Computed values

Within rev-vdW-DF2, CH3C(O)2CHC(CH)O on Ru(10-15) is found to have a total net Bader charge summed over the adsorbate atoms of -1.77 e, a change in work function due to adsorption of one adsorbate per 1.35 nm² of -0.07 eV and a highest harmonic vibrational frequency of the adsorbate of 3039 cm^-1.